Computed values

## CaMg4Zn2 (P42/mnm)
r2SCAN meta-GGA results
Mg–Zn nearest-neighbor distance: 2.78 Å
Ca–Zn nearest-neighbor distance: 3.31 Å

## Fr3InP2 (Ibam)
r2SCAN+rVV10 results
In–P nearest-neighbor distance: 2.66 Å
Fr–P nearest-neighbor distance: 3.53 Å
Fr–Fr nearest-neighbor distance: 3.57 Å